Simulation summary

Si3C [No. 44], (110) facet, 6.5 Å slab by DFT-PBEsol -> DOS near E_F (about ±0.2 eV) 0.244 states/eV per atom